crystal	symmetry	system	functional	remark	result	measured
NbMoAgAl5	Pmm2	-	LDA	-	theoretical band gap 0.00 eV	-
Rb2HfCl4Br2	I4/m	-	LDA	-	volume 27.5 Å³ per atom	-
ordered ZnTe0.75Se0.25	P-43m	-	r²SCAN+D3(BJ)-ATM	doubtful	mean electron effective mass 0.12 electron masses	-
Ti4CN3	R-3m	-	r²SCAN	-	formation energy -1.74 eV per atom	-
Ga4NP2Sb	P-4m2	-	HSE03	-	theoretical smallest direct gap 0.263 eV; shear modulus (Hill average) 51.21 GPa; Young's modulus (Hill average) 128.8 GPa; elastic constant C11 170.1 GPa; elastic constant C12 39.90 GPa; elastic constant C13 63.17 GPa	-
Zr2Pt2GaSb	I-42d	P = 4 GPa	PBEsol	without LO-TO splitting	highest zone-center phonon frequency 246 cm⁻¹	-
Pb2Bi2STe4	R3m	-	r²SCAN	-	hole mass (harmonic mean over directions) 0.789 m_e	-
ordered AgGaTe1.5S0.5	C2	-	PET-OMAD-S+D3(BJ) (machine-learned potential)	-	transverse speed of sound in a polycrystal 1.586 km/s; elastic Debye temperature 178.6 K	-
ordered Cd0.5Zn0.5SnTe2	C2/m	-	PBEsol	-	lowest optical phonon at the zone centre (negative if imaginary) 52.00 cm⁻¹	-
ScAuTe2	R3m	-	PBEsol	-	volume 28.1 Å³ per atom	-
V2WB6	R-3m	-	AM05	-	formation energy -0.61 eV per atom	-
SnPb5Si2	I-4	-	PBEsol	-	density of states within about 0.4 eV of the Fermi level 0.202 states/eV per atom	-
Pd9Al2Sn	P-3m1	-	HISS	-	density of states within about 0.4 eV of the Fermi level 0.396 states/eV per atom; highest zone-centre vibration of the computed cell 234.7 cm⁻¹	-
Mg3Ca	Fm-3m	-	MACE-MPA-0 (machine-learned potential)	-	volume 25.8 Å³ per atom	-
SrMg2Pb2	I4/mmm	-	r²SCAN	-	lowest optical phonon at the zone centre (negative if imaginary) 43.07 cm⁻¹	-
V5Fe	P4/mmm	-	PBEsol	without LO-TO splitting	highest zone-center phonon frequency 320 cm⁻¹	-
PbAl2S4	I422	-	PBEsol+SOC	-	elastic constant C13 23.24 GPa; elastic constant C33 127.0 GPa; elastic constant C44 25.17 GPa; Poisson's ratio (Hill average) 0.268; longitudinal speed of sound in a polycrystal 4.278 km/s; transverse speed of sound in a polycrystal 2.409 km/s	-
InGa4AlSb6	P3m1	uniaxial [11-20] strain of -3%	PBEsol	-	lowest optical phonon at the zone centre (negative if imaginary) 25.52 cm⁻¹	-
Ga3BP3Sb	Amm2	on the lattice of Al3BP3Sb	PBEsol	doubtful	static dielectric constant 13.7	-
Ni2Ge	P63/mmc	-2% biaxial strain in the (0001) plane	PET-OMat-S (machine-learned potential)	-	lowest optical phonon at the zone centre (negative if imaginary) 90.19 cm⁻¹	-
Hf2VMo2	R-3m	-	PBEsol	-	density of states within about 0.2 eV of the Fermi level 1.103 states/eV per atom	-
cubic cesium hafnium bromide	-	-	PBEsol	-	volume 34.8 Å³ per atom	-
wurtzite indium nitride	-	uniaxial [1-100] strain of +3%	PBEsol+D3	-	theoretical band gap 0.00 eV	unstrained InN (P63mc): band gap = 0.7 eV (300 K, direct)
ZrMoCN	P-6	-	r²SCAN	-	theoretical band gap 0.00 eV	-
TiMoP	Pmmn	-	HSE03	-	density of states within about 0.2 eV of the Fermi level 0.536 states/eV per atom	-
BaMg2O3	Immm	-	PET-OMat-S (machine-learned potential)	-	volume 13.7 Å³ per atom	-
NiAl2	Fm-3m	-	SevenNet-0 (machine-learned potential)	-	volume 14.9 Å³ per atom	-
KNaLiVSe4	I-4	-	r²SCAN-L	-	volume 27.0 Å³ per atom	-
LaLi5F8	I-4m2	-	SevenNet-l3i5 (machine-learned potential)	-	lowest optical phonon at the zone centre (negative if imaginary) -53.78 cm⁻¹	-
MgCdZnO3	P3m1	+0.75% uniaxial strain along [1-100]	PBEsol	-	volume 13.2 Å³ per atom	-
Sr2MnI6	P-31m	-	rVV10	doubtful	hole mass (harmonic mean over directions) 1.102 m_e	-
ordered PbCdSe0.5S0.5Te	Pm	-	DD-RSH-CAM+SOC	-	theoretical smallest direct gap 0.639 eV	-